Simulation summary

| compound | symmetry | case | functional | remark | result |
|---|---|---|---|---|---|
| calcium silver zinc fluoride CaAg2ZnF8 | C2/m, #12 | (010) facet, 10.3-Å-thick slab | DFT (PBEsol) | - | work function 7.08 eV |
| copper silver bismuth oxide Cu3AgBi2O8 | P-1, #2 | - | HSE06 hybrid DFT | doubtful: it includes the strain energy of another functional's geometry | energy relative to the composition-weighted average of Cu2BiO4 and Ag2BiO4 in their I41/a forms -16.89 meV atom⁻¹ |
| La-Ir-Ni compound La2Ir5Ni5 | Pmmm, #47 | Cu dopant on an Ir site (next to 4 Ir and 4 Ni), sublattice concentration 1/10 | r2SCAN meta-GGA | - | lattice constant a 4.029 Å; length of lattice vector b 5.266 Å; lattice parameter c 8.873 Å; mean dopant–neighbour distance over the 8 closest atoms 2.550 Å; volume change per atom -0.737 % |
| CsTe2O6 | Fd-3m, #227 | neutral H in an interstitial position, 36-site supercell, all Δμ = 0 relative to the elemental phases | TM | doubtful: it includes the strain energy of another functional's geometry | defect formation enthalpy ΔHf 0.08 eV |
| magnesium cadmium oxide MgCd2O3 | Cmc21, #36 | (100) facet, 10.5-Å-thick slab | r2SCAN meta-GGA | - | E_surf 1.03 J m-2 |
| ordered Cu2Sn0.5Si0.5Te3 | Cm, #8 | - | r2SCAN meta-GGA | - | average DOS within approximately ±0.4 eV of the Fermi level 0.159 states/eV per atom; energy relative to the composition-weighted average of Cu2SnTe3 and Cu2SiTe3 in their Imm2 forms 3.836 meV atom⁻¹ |
| (100) Fr2AsOF5 surface | I4mm, #107 | 9.5-Å-thick slab | DFT (PBEsol) | doubtful: the cell isn't fully relaxed | E_vac − E_VBM 5.95 eV |
| ordered TiCo2Ga0.5Al0.5 | P4/mmm, #123 | - | r2SCAN meta-GGA | - | average DOS within approximately ±0.4 eV of the Fermi level 0.381 states/eV per atom; electron spin polarization in an energy window around EF 71.22 %; largest local magnetic moment (spin contribution) 0.811 Bohr magnetons |
| ordered In0.625Al0.375As | Pm, #6 | neutral missing In atom (site 5 of 5), 32-site supercell, all Δμ = 0 relative to the elemental phases | DFT (PBEsol) | doubtful | defect formation enthalpy ΔHf 3.19 eV |
| SrMg2Au4Al | R-3m | neutral Al interstitial, 32-atom cell, from the pure elements | DFT (PBEsol) | - | defect formation enthalpy ΔHf 0.30 eV |
| cubic boron monoarsenide | F-43m, #216 | Cd dopant on a B site, sublattice concentration 1/27 | r2SCAN meta-GGA | - | lattice constant a 4.835 Å; mean dopant–neighbour distance over the 4 closest atoms 2.392 Å; volume change per atom 3.097 % |
| Ga4N3As | Pm, #6 | neutral missing Ga atom (site 7 of 8), 32-site supercell, all Δμ = 0 relative to the elemental phases | DFT (PBEsol) | - | defect formation enthalpy ΔHf 1.32 eV |